Computed values

compound & symmetry & theory & tantalum electric field gradient (V$_{zz}$) [×10²¹ V/m²] & asymmetry parameter of the electric field gradient at Ta & absolute value of eQV_zz/h at the tantalum nucleus [MHz] & highest zero-field quadrupole resonance frequency of the Ta nuclei [MHz] \\
\hline
TaV5C6 & C2/m & r2SCAN meta-GGA & -1.34 & 0.23 & 103 & 21.9 \\